Simulation summary

We ran r2SCAN meta-GGA on the (1 0 0) face of InV2O5 [No. 63] and found that its WF is 4.16 eV. We ran HSE06 hybrid DFT on Mg2CdS3 [No. 36] and found that its magnetization M is 0.00 μB/atom. We ran the study of a defect (r²SCAN+rVV10, against HSE06's band edges) on a substitutional W impurity at the Ge site in beta-germanium disulfide [No. 14] and found that its mid-gap defect formation energy in the most favourable chemical-potential limit is 2.51 eV. When TiTa4S10 [No. 2] is calculated with r2SCAN meta-GGA, the magnetization M is 0.00 μB/atom. We ran r2SCAN meta-GGA on ThPt2Si2 [P4/nmm] and found that its magnetization M is 0.00 μB/atom. We ran r²SCAN+rVV10 on MgCdSe2 [No. 31] and found that its density is 4.50 g/cm³, its energy relative to competing phases is 14 meV/atom and its cohesive energy is 3.22 eV atom⁻¹. When WCu63 [Fm-3m] is calculated with r2SCAN meta-GGA, the highest magnetic moment on any atom is 0.52 Bohr magnetons, the magnetisation μ0M is 0.02 T, the magnitude of the spin polarisation P at the Fermi energy is 15 % and the lowest energy among non-FM spin configurations, referenced to FM is 20 meV per magnetic atom. We ran r2SCAN meta-GGA on the (-1 3 2) face of SrMg8Hg3S12 [No. 1] and found that its surface energy σ is 0.52 J m⁻². When the (1 1 0) face of Ga2TeSe2 [No. 109] is calculated with r²SCAN+rVV10, the VBM depth below vacuum is 5.63 eV. When AgAlGeSe4 [No. 82] is calculated with DD-RSH-CAM with spin-orbit coupling, the computed energy by which the lowest direct gap exceeds the band gap with the DD-RSH-CAM functional is 0.00 eV. We ran r2SCAN meta-GGA on HfMn6Ga2Sn4 [No. 191] and found that its compression modulus is 82 GPa. We ran r²SCAN for the defects, against the other code's G0W0 band edges on BaSr3Ti4O12 [No. 107] and found that its p-type Fermi-level pinning energy relative to the G₀W₀ valence band maximum is 1.12 eV and its n-type Fermi-level limit below the G₀W₀ conduction band edge is -0.98 eV.